Calculated properties

According to r²SCAN+rVV10, V$_\text{Fe}^{×}$ in BaMnFeAs$_{2}$ in I$\bar{4}$m2, #119 (25 atoms/cell) has an average DOS within approximately ±0.4 eV of the Fermi level of 0.588 states/eV per atom, a spin polarization near E$_{F}$ of -1.77 %, a total spin magnetic moment of the cell of 31.44 μ_B and a largest local spin magnetic moment μ$_{spin}$ of 3.917 μ_B.